Within DFT (PBE), the neutral arsenic vacancy (VAs) in chalcopyrite ZnSiAs2 (32-atom supercell) is found to have a net spin moment of the cell of 0.923 μB and a largest spin moment on one atom of 0.095 μB.

Within DFT (PBEsol), substitutional gallium on the germanium site (GaGe) in SiGe2N4 (I-42d) (1 in every 8 substituted) is found to have a net spin moment of the cell of 0.999 μB and a largest spin moment on one atom of 0.074 μB.

A neutral In vacancy in InGaN2 (R3m) (28-atom cell) was studied in r²SCAN+D4, where its net spin moment of the cell equals 3 μB and its largest spin moment on one atom equals 0.638 μB.

Substitutional boron on the beryllium site (BBe) in SiS2-type BeBr2 (dopant: B, 10%) was studied in RPBE+D3, where its net spin moment of the cell equals 1 μB and its largest spin moment on one atom equals 0.139 μB.

Within r²SCAN+D4, Cu substituting for Cd (site 4 of 5) in MgCd5Te6 (P3m1) (1 in 15) (remark: doubtful) is found to have a net spin moment of the cell of 0.355 μB and a largest spin moment on one atom of 0.090 μB.

The neutral aluminum vacancy (VAl) (6-fold site) in θ-Al2O3 (C2/m) (30-atom supercell) was studied in SCAN, where its net spin moment of the cell equals 3 μB and its largest spin moment on one atom equals 0.553 μB.

The neutral zinc vacancy (VZn) in wurtzite ZnS (P63mc) (36-atom simulation cell, -1% equibiaxial strain parallel to (0001)) was studied in DFT (PBE) (remark: doubtful), where its net spin moment of the cell equals 0.478 μB and its largest spin moment on one atom equals 0.052 μB.

Substitutional gold on the magnesium site (AuMg) in B1 MgO (dopant: Au, 3.7%) was studied in r2SCAN meta-GGA, where its net spin moment of the cell equals 1 μB and its largest spin moment on one atom equals 0.496 μB.

Within DFT (PBE), substitutional indium on the tin site (InSn) (site 1 of 4) in Sn4Ge2SeTe5 (P3m1) (1 in every 12 substituted) (remark: doubtful) is found to have a net spin moment of the cell of 0.312 μB and a largest spin moment on one atom of 0.035 μB.

Within DFT (PBEsol), substitutional lead on the aluminum site (PbAl) (site 2 of 4) in GaAl4PSb4 (R3m) (1 in every 16 substituted) (remark: doubtful: the moment doesn't fit the electron count, so bands are partly filled on this k-mesh) is found to have a net spin moment of the cell of 0.556 μB and a largest spin moment on one atom of 0.065 μB.

Substitutional cobalt on the chromium site (CoCr) in CuCrGe2O6 (R3) (1 in every 4 substituted) was studied in LDA+U, where its net spin moment of the cell equals 13 μB and its largest spin moment on one atom equals 2.980 μB.

The neutral arsenic vacancy (VAs) (7-fold site) in Ca3In2As4 (Pnnm) (36-atom supercell) was studied in HSEsol (remark: doubtful), where its net spin moment of the cell equals 0.000 μB and its largest spin moment on one atom equals 0.000 μB.

The neutral phosphorus vacancy (VP) (site 2 of 5) in Ga3Al3P5As (P1) (24-atom supercell) was studied in DFT (PBE) (remark: doubtful), where its net spin moment of the cell equals 0.083 μB and its largest spin moment on one atom equals 0.014 μB.

Within LAK, the neutral lithium vacancy (VLi) in Li2PtH4 (I4/mmm) (28-atom supercell) is found to have a net spin moment of the cell of 1 μB and a largest spin moment on one atom of 0.202 μB.

Within revPBE, substitutional bismuth on the tellurium site (BiTe) (site 3 of 5) in Cd3Mn2Te5 (Cm) (1 in every 15 substituted) is found to have a net spin moment of the cell of 29 μB and a largest spin moment on one atom of 4.783 μB.

Within r2SCAN meta-GGA, substitutional tantalum on the zirconium site (TaZr) in cubic Cs2ZrI6 (1 in every 4 substituted) is found to have a net spin moment of the cell of 1.002 μB and a largest spin moment on one atom of 0.732 μB.